Computed values

Crystal; Case; Method; Shortest Mo-Cl distance (center to ligand) [Å]; Longest Mo-Cl distance (center to ligand) [Å]; Mo-N distance [Å]; Smallest Cl-Mo-Cl angle [degrees]; Largest Cl-Mo-Cl angle [degrees]; Smallest Cl-Mo-N angle [degrees]
gaseous MoCl5(py)⁻; triplet, anion of: pentachloro(pyridine)molybdenum; ωB97X-D3(BJ); 2.278; 2.400; 2.293; 90; 176; 80